Computed values

With DFT-PBEsol, we obtain for MgCuAgZn$_6$ (Cm) a computed band gap of 0.00 eV.